First-principles data

Zn2WO4 in C2/c, F on O's site, site 8f at 0.15 0.29 0.68, in the growth that favours it most / r²SCAN with HSE06 band edges (remark: further charges may be stable) / formation energy at the VBM for charge state +1 0.12 eV / formation energy at the VBM for charge state 0 0.94 eV / formation energy at the VBM for charge state -1 1.96 eV
yttrium sulfide in Pnma, substitutional magnesium impurity at the yttrium site (Mg_Y), 4c site (0.01, 0.25, 0.19), most favorable growth conditions for this defect / r²SCAN with HSE06 band edges / formation energy at the VBM for charge state +1 0.93 eV / formation energy at the VBM for charge state 0 1.38 eV / formation energy at the VBM for charge state -1 1.83 eV
aluminum selenide in Cc, substitutional dysprosium impurity at the aluminum site (Dy_Al), Wyckoff site 4a, x = 0.03, y = 0.25, z = 0.5 / r²SCAN+rVV10 with HSE06 band edges / non-4f unpaired-electron count for net charge +1 1 / non-4f unpaired-electron count for net charge 0 0.00 / non-4f unpaired-electron count for net charge -2 0.00
Mg0.667Ni0.333Ta2O6 in P4_2/mnm, configurationally random alloy / r²SCAN+U / ΔH_f -3.09 eV atom⁻¹
cubic dizirconium carbide / DFT (r2SCAN) / cell volume per atom 17.5 Å3/atom
beta-silicon nitride in P6_3/m, substitutional magnesium impurity at the silicon site next to an oxygen interstitial defect (Mg_Si–O_i) / DFT (r2SCAN) (remark: Mg_Si–O_i(0) can rearrange into a lower defect; Mg_Si–O_i can rearrange into a lower defect) / acceptor ionization energy (0/1-) 0.40 eV
Co0.833Ni2.167V2O8 in Cmce, configurationally random alloy / r²SCAN+U / mixing energy per atom (ΔE_mix) 0.5 meV atom⁻¹ / mixing enthalpy interaction parameter 0.012 eV per shared site / mass density 4.81 g/cm3 / unit-cell volume increase over the Vegard value 0.0 %
Rb2NaHoF6 in I4/m, substitutional oxygen impurity at the fluorine site (O_F), 4e site at (0, 0, 0.26), most favorable growth conditions for the defect / r²SCAN with HSE06 band edges / defect formation enthalpy with the Fermi energy at midgap 1.71 eV